According to LDA+U, Ga2VPO8 (space group P-4) (superlattice with 1/1 periodicity) (remark: doubtful) has a directional harmonic mean hole mass ⟨1/m_h*⟩⁻¹ of 6.795 mₑ.

According to r²SCAN+D3(BJ), TiPt2Se3S3 (space group R-3) (superlattice with 2/2 periodicity) has a directional harmonic mean hole mass ⟨1/m_h*⟩⁻¹ of 1.324 mₑ.

According to HISS+SOC, the nickel platinum oxide NiPtO4 (space group P-3m1) (superlattice with 1/1 periodicity) has a directional harmonic mean hole mass ⟨1/m_h*⟩⁻¹ of 1.978 mₑ.

At the MS0 level, In2SeSH2 (space group P1) (superlattice with 1/1 periodicity) shows a directional harmonic mean hole mass ⟨1/m_h*⟩⁻¹ of 2.897 mₑ.

At the DFT (r2SCAN) level, TlRbLi2TeSe (space group Pm) (superlattice with 4/4 periodicity) shows a directional harmonic mean hole mass ⟨1/m_h*⟩⁻¹ of 0.632 mₑ.

At the TM level, ZrTiSe2H2Br2 (space group R3m) (superlattice with 1/1 periodicity) shows a directional harmonic mean hole mass ⟨1/m_h*⟩⁻¹ of 0.905 mₑ.

At the rVV10 level, the hafnium titanium sulfide HfTiS4 (space group P-3m1) (superlattice with 2/2 periodicity) (remark: doubtful: the gap is so narrow that the bands may be inverted) shows a directional harmonic mean hole mass ⟨1/m_h*⟩⁻¹ of 0.678 mₑ.

According to mBJ, cubic BAs (space group F-43m) has a directional harmonic mean hole mass ⟨1/m_h*⟩⁻¹ of 0.257 mₑ and a median energy of optical excitations of 6.116 eV.

According to MN12-L, the thallium silver sulfide TlAgS (space group P4/nmm) has a directional harmonic mean hole mass ⟨1/m_h*⟩⁻¹ of 0.782 mₑ and a median energy of optical excitations of 3.478 eV.

At the hybrid DFT (HSE06) level, delafossite AgInO2 (space group R-3m) (remark: doubtful) shows a directional harmonic mean hole mass ⟨1/m_h*⟩⁻¹ of 1.291 mₑ.

According to DFT (PBEsol), the strontium oxide SrO2 (space group C2/c) (remark: doubtful) has a directional harmonic mean hole mass ⟨1/m_h*⟩⁻¹ of 1.693 mₑ.

According to DFT (r2SCAN), the strontium iron copper oxide Sr2FeCuO4 (space group C2/m) (superlattice with 2/2 periodicity) (remark: not the ground state; doubtful) has a directional harmonic mean hole mass ⟨1/m_h*⟩⁻¹ of 0.867 mₑ.

At the hybrid DFT (HSE06) level, BeMgCdSSe2 (space group Pmm2) (superlattice with 1/1 periodicity) shows a directional harmonic mean hole mass ⟨1/m_h*⟩⁻¹ of 0.519 mₑ.

At the DFT (PBEsol) level, Li2Au2SeS (space group Amm2) (1 + 1 superlattice) shows a directional harmonic mean hole mass ⟨1/m_h*⟩⁻¹ of 0.401 mₑ.

According to DFT (PBEsol), SnSiO4 (space group Cmmm) has a directional harmonic mean hole mass ⟨1/m_h*⟩⁻¹ of 1.338 mₑ.

At the DFT (PBEsol) level, KSbSTe (space group P21/m) (remark: doubtful) shows a directional harmonic mean hole mass ⟨1/m_h*⟩⁻¹ of 0.732 mₑ.